Simulation summary

[r2SCAN molecular dynamics] initially bare α-Al2O3(0001), then modified (O replaced by 2 Cl: 2.9 per nm²), recoil ejection of AlCl from the surface, kick along the outward normal to the group fragment of 1 Al and 1 Cl as a whole, which has 2 Al-O and 2 Al-Cl bonds to the surface and whose Al lies 1.64 Å below the highest atom, 1.37 nm² cell at 0 K (remark: not checked against measurements; may be off, as the trajectory didn't conserve energy well): outward kinetic energy left to the AlCl3 once it has escaped (estimated after a recoil of 9.496 eV) = 0.22 eV
[r2SCAN on r2SCAN+rVV10 geometries] hydroxylated MgO(111) surface with 13.1 bridging OH groups per nm², W atom (bonded to 6 F, and to O of the surface) of intact adsorbed WF6, adsorbate coverage of 1.09 per nm² (remark: at best metastable, as a reacted form is lower; a bond of the surface opens; less sure, as electrons probably drifted into a level that the hole pulls down): Bader charge of W (with the core hole, counting its charge) = 3.18 e, adsorbate's gain of Bader electrons with the core hole (which overstates the charge transfer) = 0.45
[r2SCAN meta-GGA] α-tin monoxide, substitutional F impurity at the O site neighboring an O vacancy defect, charge state +1: Bader charge of O (one atom 4.1 Å from the defect's centre) = -1.32 e, Bader charge of O (mean over 2 atoms 4.8 Å from the defect's centre) = -1.31 e, Bader charge of O (one atom 4.9 Å from the defect's centre) = -1.31 e
[r2SCAN+rVV10//rev-vdW-DF2] surface step CHC(O)CC(O)O* + O* → CC(O)CC(O)O* + OH* on the (100) face of iridium (remark: the same calculation in rev-vdW-DF2 missed its lab check; a lower minimum lies just before the saddle): activation barrier from the separately adsorbed reactants = 0.74 eV
[r2SCAN meta-GGA] amorphous In-Zn oxide (In:Zn = 1:1), O atom (bonded to 1 In and 3 Zn; 3.82 Å from the defect) at an O vacancy holding one H (charge -1; as H on metal; the missing O was bonded to 1 In and 3 Zn; nearest metals Zn at 2.2 Å, Zn at 2.2 Å, Zn at 2.2 Å, In at 2.3 Å and Zn at 2.7 Å) (remark: such values missed their lab check; a learned potential made the glass; it may ionize in a larger cell; metals trap two of the electrons, and in HSE06 such forms are almost never as stable as charge +1): quadrupole coupling C_Q of ¹⁷O = -0.56 MHz, field-gradient asymmetry η = 0.68
[HSE06 hybrid DFT] zircon-type ZrSiO4, substitutional La impurity at the Zr site neighboring an O vacancy defect, charge 0, spin 1/2, about Cs symmetry, nucleus: O with 1 Si at 1.63 Å and 2 Zr at 2.13 to 2.34 Å, 3.3 Å from the atom with the most spin, mean of 2 alike (remark: this charge is never the stable one): principal ¹⁷O hyperfine value (smallest in size) = -2.26 MHz, principal ¹⁷O hyperfine value (middle in size) = -2.42 MHz, principal ¹⁷O hyperfine value (largest in size) = -7.59 MHz, core-polarization part of the isotropic ¹⁷O hyperfine coupling = 1.20 MHz
[HSE06 on r2SCAN geometries] a-InGaO (In:Ga = 1:1), O atom (bonded to 3 In and 1 Ga; 3.33 Å from the defect) at an O vacancy holding two H (charge +2; as one H on metal and a hydroxyl; the missing O was bonded to 3 Ga; nearest metals Ga at 1.9 Å, Ga at 2.0 Å, Ga at 2.4 Å, In at 3.3 Å and Ga at 3.3 Å) (remark: such values missed their lab check; a learned potential made the glass): quadrupole coupling C_Q of ¹⁷O = -2.49 MHz
[DD-r2SCAN] hafnium silicate (space group I4_1/amd), Si-on-Hf antisite neighboring a Si-on-Hf antisite, most stable configuration of each charge state (remark: not checked against measurements): relaxation volume (charge 0) = -11.3 Å³, slope of the formation energy with tensile biaxial strain in the (001) plane (charge 0) = 131 meV/%, slope of the formation energy with tensile strain under uniaxial stress along [100] (charge 0, minimum over orientations) = -124 meV/%, slope of the formation energy with tensile strain under uniaxial stress along [100] (charge 0, maximum over orientations) = 248 meV/%
[rev-vdW-DF2//r2SCAN+rVV10] hydroxylated m-HfO2(-111) (2.3 terminal OH, 2.3 bridging OH and 2.3 H2O per nm²), reaction O-H* + ZnEt2 → O-ZnEt* + C2H6 (first ligand exchange), lateral cell area of 1.31 nm² (remark: r2SCAN+rVV10 missed its lab check on barriers; other bonds change too): activation barrier (from the adsorbed state) = 0.55 eV, transition-state energy (relative to the separated reactants) = -0.05 eV, reverse barrier (from the adsorbed products) = 1.18 eV, overall barrier (largest rise from any state to a later one, desorption included) = 0.55 eV
[HSE06 hybrid DFT] hexagonal gallium nitride, substitutional Li impurity at the Ga site neighboring a substitutional Zn impurity at the Ga site, most stable configuration of each charge state (remark: the pair may not be bound; not checked against measurements): relaxation volume (charge -3, Fermi level at the valence band top) = 4.9 Å³, relaxation volume (charge -3, Fermi level at the conduction band bottom) = -13.4 Å³, slope of the formation energy with tensile biaxial strain in the (001) plane (charge -3, Fermi level at the valence band top) = -41 meV/%, slope of the formation energy with tensile strain under uniaxial stress along [100] (charge -3, Fermi level at the valence band top, minimum over orientations) = -15 meV/%, slope of the formation energy with tensile strain under uniaxial stress along [100] (charge -3, Fermi level at the valence band top, maximum over orientations) = -12 meV/%
[transition-state theory on rev-vdW-DF2//r2SCAN+rVV10] Si(110), with one H on each top Si atom, reaction Si-H* + InMe3 → Si-InMe2* + CH4 (ligand exchange on a hydrogen-ended surface), 1.25 nm² cell (remark: not checked against measurements): log10 of the rate constant of crossing the barrier in s⁻¹ (from the adsorbed state, 300 °C) = 2.3, log10 of the rate constant of crossing the barrier in s⁻¹ (from the adsorbed state, 400 °C) = 3.8
[LAK on r2SCAN geometries] amorphous In-Zn oxide (In:Zn = 1:5), Zn atom (bonded to 4 O; 2.61 Å from the defect) at interstitial H (charge -1; as H on metal; nearest metals Zn at 1.6 Å, Zn at 1.6 Å, Zn at 2.6 Å, Zn at 2.7 Å and Zn at 2.9 Å) (remark: such values missed their lab check; a learned potential made the glass; the structure isn't a minimum in HSE06; usually not the lowest form at this charge; includes a lasting rearrangement of the glass): quadrupole coupling C_Q of ⁶⁷Zn = 19.9 MHz
[r2SCAN on r2SCAN+rVV10 geometries] bare (10-10) face of beta-Si3N4, surface N atom (bonded to 2 Si, and to Ga of the adsorbate; level with the adsorbate-free surface's top heavy atom; one of 2 alike) beside reacted GaMe3 (split into CH3Ga (on N) and 2 × CH3 (on Si)), adsorbate coverage of 0.76 per nm² (remark: other products may be lower): Bader charge of N (ground state) = -2.10 e, Bader charge of N (with the core hole, counting its charge) = -1.61 e
[r2SCAN-D4/SMD//B3LYP-D4] the aqueous cleavage of the Si-N bond of Si(OH)3-NHSiH3 (a cluster model of silicon nitride) by OH⁻, 6 further explicit waters, etchant at 1 mol/L, an alternative to the lowest path found, associative path (remark: this method missed its lab check; ωB97M-V's Si-N barriers are far below those from measured etch rates): Gibbs energy barrier at 25 °C (largest rise from the reactants or any minimum reached first) = 62.1 kJ/mol
[PBE0-D3(BJ)/SMD//B3LYP-D4] Si–Si bond rupture on H₂O attack in aqueous medium (silicon represented by the cluster Si(OH)3–SiH2SiH3), 3 additional explicit water molecules, pure water, associative mechanism (remark: this method missed its lab check; in ωB97M-V/SMD it lies below a neighboring minimum, so is no barrier from that side): Gibbs energy of the first transition state relative to the separated reactants (Si-O forms, 25 °C) = 53.1 kJ/mol
[r2SCAN+rVV10] amorphous SnO2 network, one Ar atom, at one cell's bottleneck, in a ring of 5 Sn and 5 O atoms, centred 1.59 Å from the nearest atom of the undisturbed glass, closest contact Ar to O 2.43 Å, at the transition state (remark: a learned potential made the glass; bonds of the glass change; a lower path may be missing): Bader charge of Ar = -0.02 e, largest displacement of an atom of the glass = 1.22 Å, strain energy of the glass = 3.17 eV, strain energy that stays once the gas is removed = 0.70 eV